With DFT (PBE), we obtain for a sheet of SnSe$_{2}$ (+2.4% biaxial strain in its plane) a strain energy of 10.58 meV per atom and a mean normal membrane stress (tension positive) of 1.562 N/m. With r2SCAN+D4, we obtain for trigonal Te (+2% uniaxial strain along [1-100]) a strain energy of 0.648 meV per atom and a σ (uniaxial, tension positive) of 0.293 GPa.